DFT results

PBEsol predicts that the band of the torsion of OH bonded to Si (mixed with the motion of the slab's own bonds; 6 modes per cell) on Si(111), with one OH on each top Si atom (1.2 nm² cell) (remark: not checked against measurements; an idealized termination; rough, from few k-points) has an in-plane IR intensity per cell (x + y) of 0.6 km/mol.